Task: estimate the r2SCAN+U result for FO₄PV (#2).
Answer: nearest neighbours (P–O) 1.49 Å, nearest neighbours (V–F) 1.73 Å and nearest neighbours (V–O) 1.84 Å

Q: What does r2SCAN give for Ag₃GeSc₂Se₆ (#12)?
A: The mean Bader charge (Ag) is 0.44 e, the mean Bader charge (Sc) is 1.80 e, the mean Bader charge (Ge) is 0.83 e and the mean Bader charge (Se) is -0.96 e.